ordered W0.5Mo0.5SeS [P-6m2], 2/2 SL by GFN1-xTB (tight binding) (remark: doubtful: it relaxed to a cell whose proportions differ from the given one's by over 8%) -> elastic tensor component C33 90.31 GPa, elastic tensor component C44 12.03 GPa, highest Gamma-point phonon wavenumber of the calculated cell 398.0 cm-1, ν (Hill average) 0.251